Computed values

## CsRbPuBr6 [P-31c]
r²SCAN+rVV10 shifted to the HSE06 gap results
refractive index n (λ → ∞): 1.74
clamped-ion dielectric permittivity ε(∞): 3.02
refractive index at a wavelength of 589 nm: 1.82
long-wavelength birefringence: 0.042
optical birefringence at 589 nm: 0.068
direct absorption edge (α = 1 μm⁻¹): 2.51 eV

## NaBaBi [P-62m]
r²SCAN shifted to the HSE06 gap + spin-orbit coupling results
refractive index n (λ → ∞): 3.30
clamped-ion dielectric permittivity ε(∞): 10.9
refractive index at a wavelength of 589 nm: 3.84
long-wavelength birefringence: 0.035
optical birefringence at 589 nm: 0.338
direct absorption edge (α = 1 μm⁻¹): 0.75 eV

## CsTlHg2F8 [P2/m]
r²SCAN shifted to the HSE06 gap results
refractive index n (λ → ∞): 1.63
clamped-ion dielectric permittivity ε(∞): 2.66
refractive index at a wavelength of 589 nm: 1.66
long-wavelength birefringence: 0.087
optical birefringence at 589 nm: 0.091
Abbe number (νd): 33

## FrFe(CO3)2 [R-3]
r²SCAN+U shifted to the HSE06 gap results
refractive index n (λ → ∞): 1.76
clamped-ion dielectric permittivity ε(∞): 3.08
refractive index at a wavelength of 589 nm: 1.80
long-wavelength birefringence: 0.198
optical birefringence at 589 nm: 0.224
Abbe number (νd): 19

## double perovskite LiBa2ReO6 [Fm-3m]
r²SCAN shifted to the HSE06 gap results
refractive index n (λ → ∞): 2.22
clamped-ion dielectric permittivity ε(∞): 4.91
refractive index at a wavelength of 589 nm: 2.32
Abbe number (νd): 15
direct absorption edge (α = 1 μm⁻¹): 3.63 eV
computed energy difference ΔE (absorption onset minus band gap): 0.39 eV

## CoGa2O4 [Imma]
r²SCAN+U shifted to the HSE06 gap results
refractive index n (λ → ∞): 1.95
clamped-ion dielectric permittivity ε(∞): 3.80
refractive index at a wavelength of 589 nm: 1.99
long-wavelength birefringence: 0.020
optical birefringence at 589 nm: 0.024
direct absorption edge (α = 1 μm⁻¹): 3.91 eV
measured: CoGa2O4 (spinel, Fd-3m): refractive index 1.98 (single crystal, at 800 nm, ellipsometry)

## GeB4O7 [Pmn21]
r²SCAN shifted to the HSE06 gap results
refractive index n (λ → ∞): 1.85
clamped-ion dielectric permittivity ε(∞): 3.41
refractive index at a wavelength of 589 nm: 1.87
long-wavelength birefringence: 0.039
optical birefringence at 589 nm: 0.044
Abbe number (νd): 50

## KLi2NbSe4 [I-42m]
r²SCAN+rVV10 shifted to the HSE06 gap results
refractive index n (λ → ∞): 2.39
clamped-ion dielectric permittivity ε(∞): 5.71
refractive index at a wavelength of 589 nm: 2.70
long-wavelength birefringence: 0.001
optical birefringence at 589 nm: 0.065
direct absorption edge (α = 1 μm⁻¹): 2.36 eV

## Na2Mn3Br6Cl2 [R-3m]
r²SCAN+U+rVV10 shifted to the HSE06 gap results
refractive index n (λ → ∞): 1.80
clamped-ion dielectric permittivity ε(∞): 3.22
refractive index at a wavelength of 589 nm: 1.83
long-wavelength birefringence: 0.012
optical birefringence at 589 nm: 0.013
Abbe number (νd): 33

## Cs4BeBi2 [R-3m]
r²SCAN+rVV10 shifted to the HSE06 gap results
refractive index n (λ → ∞): 2.38
clamped-ion dielectric permittivity ε(∞): 5.68
refractive index at a wavelength of 589 nm: 3.21
long-wavelength birefringence: 0.338
optical birefringence at 589 nm: 0.941
direct absorption edge (α = 1 μm⁻¹): 1.91 eV

## LaAuO [P4/nmm]
r²SCAN shifted to the HSE06 gap results
refractive index n (λ → ∞): 3.75
clamped-ion dielectric permittivity ε(∞): 14.1
refractive index at a wavelength of 589 nm: 4.39
long-wavelength birefringence: 0.937
optical birefringence at 589 nm: 0.024
direct absorption edge (α = 1 μm⁻¹): 0.89 eV

## NaBi(CO3)2 [C2/c]
r²SCAN shifted to the HSE06 gap results
refractive index n (λ → ∞): 1.83
clamped-ion dielectric permittivity ε(∞): 3.34
refractive index at a wavelength of 589 nm: 1.86
long-wavelength birefringence: 0.233
optical birefringence at 589 nm: 0.251
Abbe number (νd): 32

## Ca3Bi2 [P-3m1]
r²SCAN+rVV10 shifted to the HSE06 gap results
refractive index n (λ → ∞): 3.13
clamped-ion dielectric permittivity ε(∞): 9.82
refractive index at a wavelength of 589 nm: 4.59
long-wavelength birefringence: 0.134
optical birefringence at 589 nm: 0.157
direct absorption edge (α = 1 μm⁻¹): 1.47 eV

## USbS4 [P2/m]
r²SCAN+rVV10 shifted to the HSE06 gap results
refractive index n (λ → ∞): 2.93
clamped-ion dielectric permittivity ε(∞): 8.60
refractive index at a wavelength of 589 nm: 3.35
long-wavelength birefringence: 0.681
optical birefringence at 589 nm: 1.023
direct absorption edge (α = 1 μm⁻¹): 1.79 eV

## CsLuSe2 [P6_3/mmc]
r²SCAN+rVV10 shifted to the HSE06 gap results
refractive index n (λ → ∞): 2.31
clamped-ion dielectric permittivity ε(∞): 5.34
refractive index at a wavelength of 589 nm: 2.45
long-wavelength birefringence: 0.054
optical birefringence at 589 nm: 0.075
Abbe number (νd): 12

## K2InPu3O12 [C2]
r²SCAN shifted to the HSE06 gap results
refractive index n (λ → ∞): 2.15
clamped-ion dielectric permittivity ε(∞): 4.62
refractive index at a wavelength of 589 nm: 2.55
long-wavelength birefringence: 0.206
optical birefringence at 589 nm: 0.841
direct absorption edge (α = 1 μm⁻¹): 2.18 eV

## SiAs [R-3m]
r²SCAN+rVV10 shifted to the HSE06 gap results
refractive index n (λ → ∞): 3.17
clamped-ion dielectric permittivity ε(∞): 10.1
refractive index at a wavelength of 589 nm: 3.60
long-wavelength birefringence: 0.243
optical birefringence at 589 nm: 0.187
direct absorption edge (α = 1 μm⁻¹): 2.45 eV

## NH4RbBr2 [I4_1/amd]
r²SCAN shifted to the HSE06 gap results
refractive index n (λ → ∞): 1.60
clamped-ion dielectric permittivity ε(∞): 2.55
refractive index at a wavelength of 589 nm: 1.62
long-wavelength birefringence: 0.013
optical birefringence at 589 nm: 0.014
Abbe number (νd): 36

## Bi4V2O11 [Cm]
r²SCAN shifted to the HSE06 gap + spin-orbit coupling results
refractive index n (λ → ∞): 2.28
clamped-ion dielectric permittivity ε(∞): 5.21
refractive index at a wavelength of 589 nm: 2.38
long-wavelength birefringence: 0.024
optical birefringence at 589 nm: 0.019
Abbe number (νd): 17
measured: Bi2VO5.5 (alloy): refractive index 2.4 (film, at 532 nm)

## Ca2InF7 [P2_1/c]
r²SCAN shifted to the HSE06 gap results
refractive index n (λ → ∞): 1.51
clamped-ion dielectric permittivity ε(∞): 2.29
refractive index at a wavelength of 589 nm: 1.52
long-wavelength birefringence: 0.005
optical birefringence at 589 nm: 0.005
Abbe number (νd): 92

## LiVO2(IO3)2 [P2_1/c]
r²SCAN shifted to the HSE06 gap results
refractive index n (λ → ∞): 2.11
clamped-ion dielectric permittivity ε(∞): 4.47
refractive index at a wavelength of 589 nm: 2.19
long-wavelength birefringence: 0.241
optical birefringence at 589 nm: 0.275
Abbe number (νd): 21

## ScInS3 [Cmc2_1]
r²SCAN+rVV10 shifted to the HSE06 gap results
refractive index n (λ → ∞): 2.47
clamped-ion dielectric permittivity ε(∞): 6.10
refractive index at a wavelength of 589 nm: 2.64
long-wavelength birefringence: 0.195
optical birefringence at 589 nm: 0.244
Abbe number (νd): 10

## BaPtWO6 [P312]
r²SCAN shifted to the HSE06 gap results
refractive index n (λ → ∞): 2.16
clamped-ion dielectric permittivity ε(∞): 4.66
refractive index at a wavelength of 589 nm: 2.25
long-wavelength birefringence: 0.216
optical birefringence at 589 nm: 0.259
Abbe number (νd): 16

## CsLiCeTe3 [P2_1/m]
r²SCAN+rVV10 shifted to the HSE06 gap results
refractive index n (λ → ∞): 2.60
clamped-ion dielectric permittivity ε(∞): 6.78
refractive index at a wavelength of 589 nm: 3.01
long-wavelength birefringence: 0.351
optical birefringence at 589 nm: 0.668
direct absorption edge (α = 1 μm⁻¹): 1.54 eV

## Rb3Dy2TmTe6 [C2/m]
r²SCAN+rVV10 shifted to the HSE06 gap results
refractive index n (λ → ∞): 2.47
clamped-ion dielectric permittivity ε(∞): 6.08
refractive index at a wavelength of 589 nm: 2.74
long-wavelength birefringence: 0.148
optical birefringence at 589 nm: 0.261
direct absorption edge (α = 1 μm⁻¹): 2.94 eV

## Ca6P3N [R-3]
r²SCAN+rVV10 shifted to the HSE06 gap results
refractive index n (λ → ∞): 2.49
clamped-ion dielectric permittivity ε(∞): 6.21
refractive index at a wavelength of 589 nm: 2.87
long-wavelength birefringence: 0.013
optical birefringence at 589 nm: 0.028
direct absorption edge (α = 1 μm⁻¹): 2.30 eV

## NaSn2IBr4 [C2/m]
r²SCAN+rVV10 shifted to the HSE06 gap results
refractive index n (λ → ∞): 2.43
clamped-ion dielectric permittivity ε(∞): 5.89
refractive index at a wavelength of 589 nm: 2.64
long-wavelength birefringence: 0.282
optical birefringence at 589 nm: 0.412
Abbe number (νd): 8.2

## LaMoB4 [Pbam]
r²SCAN shifted to the HSE06 gap results
refractive index n (λ → ∞): 5.27
clamped-ion dielectric permittivity ε(∞): 27.7
refractive index at a wavelength of 589 nm: 4.08
long-wavelength birefringence: 0.345
optical birefringence at 589 nm: 0.550
direct absorption edge (α = 1 μm⁻¹): 0.58 eV

## LaCoB5O10 [P2_1/c]
r²SCAN+U shifted to the HSE06 gap results
refractive index n (λ → ∞): 1.76
clamped-ion dielectric permittivity ε(∞): 3.11
refractive index at a wavelength of 589 nm: 1.78
long-wavelength birefringence: 0.041
optical birefringence at 589 nm: 0.043
Abbe number (νd): 66

## PaS4I [P2_1/m]
r²SCAN+rVV10 shifted to the HSE06 gap results
refractive index n (λ → ∞): 2.48
clamped-ion dielectric permittivity ε(∞): 6.17
refractive index at a wavelength of 589 nm: 2.89
long-wavelength birefringence: 0.453
optical birefringence at 589 nm: 0.636
direct absorption edge (α = 1 μm⁻¹): 2.11 eV

## Ca3SnBr8 [R-3m]
r²SCAN+rVV10 shifted to the HSE06 gap results
refractive index n (λ → ∞): 1.93
clamped-ion dielectric permittivity ε(∞): 3.73
refractive index at a wavelength of 589 nm: 2.00
long-wavelength birefringence: 0.042
optical birefringence at 589 nm: 0.047
Abbe number (νd): 18

## BaNiNpO6 [C2]
r²SCAN+U shifted to the HSE06 gap results
refractive index n (λ → ∞): 2.19
clamped-ion dielectric permittivity ε(∞): 4.78
refractive index at a wavelength of 589 nm: 2.35
long-wavelength birefringence: 0.237
optical birefringence at 589 nm: 0.309
direct absorption edge (α = 1 μm⁻¹): 2.51 eV